{"formula": "amorphous SiO2 with 4.1 F per nm²", "case": "ligand transfer F* + Al(C2H5)3 → C2H5* + AlF(C2H5)2, which hands C2H5 to a top Si atom (originally bonded to 3 O and 1 F), 1.45 nm² cell", "xc": "ωB97M-V//r2SCAN+rVV10", "remark": "not checked against measurements; one patch of a glass that a learned potential made; the surface is metastable, as it has a lower form", "adsorption energy before reaction (negative if bound) [eV]": -0.78, "reaction energy (from the separated reactants to the separated products) [eV]": -0.82, "reaction energy (from the separated reactants to the adsorbed products, before desorption) [eV]": -1.24, "desorption energy of the gaseous product [eV]": 0.43}